Calculated properties

HSE06 predicts that Sc_Ag[0] in Sc₂PdAg (P4/mmm, tetragonal) (32-atom cell) (remark: doubtful: the average over energy may be far from the value at the Fermi level itself, and can even change the other way) has a density of states within about 0.4 eV of the Fermi level of 0.557 states/eV per atom. DD-RSH-CAM predicts that Cd_Zn (next to 4 S) in ordered ZnS₀.₇₅Te₀.₂₅ (P4̄m2, tetragonal) (1 in 16) has a theoretical widest gap near the Fermi level of 2.431 eV and a theoretical gap between filled and empty levels of 2.431 eV. LDA predicts that V_Zr[0] (next to 6 S) in Zr₃S₄Se₂ (P3̄m1, trigonal) (36-atom cell) (remark: doubtful: the moment doesn't fit the electron count, so bands are partly filled on this k-mesh) has a net spin moment of the cell of 0.882 μB and a largest spin moment on one atom of 0.092 μB. MVS gives CsInBiH (P3m1, trigonal) a hole mass (harmonic mean over directions) of 0.159 m_e. r2SCAN predicts that Ge_Sn[0] (site 2 of 3) in ordered Sn₀.₃₇₅Ge₀.₂₅Si₀.₃₇₅ (Pmm2, orthorhombic) (32-atom cell) has a mean outward shift of the defect site's first shell of neighbours of -0.128 Å and a largest shift of a host atom of 0.136 Å. r2SCAN predicts that NaMg₂AlS₄(100) surface (I4̄2m, tetragonal) (12.0 Å film) has an electron affinity of 3.54 eV. MACE-MPA-0 (machine-learned potential) predicts that Pt₉LiAg₂ (P3̄m1, trigonal) has a bulk modulus of 182 GPa. HSE06 gives SrAl₂Te₄(100) surface (I422, tetragonal) (8.2 Å film) a theoretical smallest direct gap of 2.870 eV.